First-principles data

r2SCAN+rVV10 gives B2 CaCd a volume of 27 Å³/atom.

r2SCAN+rVV10 predicts that monoclinic Nb$_5$In$_2$ in #12 has a volume of 19 Å³/atom.

HSE06 hybrid DFT predicts that tetragonal MgCdSi$_2$P$_4$ in #82 has a volume of 21 Å³/atom.

r2SCAN meta-GGA gives tetragonal Sc$_2$MgCu$_3$ in #123 a volume of 16 Å³/atom.

HSEsol gives Ca5Pb2GaBr16 in Cm a volume of 34 Å³/atom.

r2SCAN meta-GGA predicts that ZrRu4Ga3 in R-3m has a volume of 14 Å³/atom.

r2SCAN+rVV10 gives trigonal InGeS$_3$ in #162 a volume of 22 Å³/atom.

r2SCAN+rVV10 gives monoclinic SrPd$_2$Bi$_2$ in #11 a volume of 25 Å³/atom.

r2SCAN meta-GGA gives trigonal Co$_3$Si$_2$ in #164 a volume of 11 Å³/atom.

HSE06 hybrid DFT gives Ba15CdHf4Ti12O48 in Cm a volume of 13 Å³/atom.

r2SCANh predicts that monoclinic Zn$_8$AlO$_5$(BO$_3$)$_2$(OH)$_3$ in #5 has a volume of 12 Å³/atom.

r2SCAN+rVV10 gives famatinite-type In$_3$GaAs$_4$ a volume of 27 Å³/atom.